Task: estimate the PBEsol result for the (100) surface of rutile SnO2 [P42/mnm] (11.9 Å film).
Answer: surface energy γ 1.29 J m-2

Task: estimate the GFN1-xTB (tight binding) result for WNbS2Se2 [P-6m2, hexagonal].
Answer: B_0 50 GPa

Q: What does PBE+D3(BJ) give for a freestanding sheet of TiZr2S3Se3 [R3, rhombohedral] (1 layer)?
A: The energy of cleavage is 0.45 J m-2.

Q: What does PBEsol give for Ta substituting for Ti in Ti2CuZnSi4 [P-4m2] (25% Ta)?
A: The unit cell dimension a is 3.573 Å, the c lattice constant is 8.574 Å, the avg. dopant–NN distance (12 neighbors) is 2.752 Å and the relative change in mean atomic volume is 0.796 %.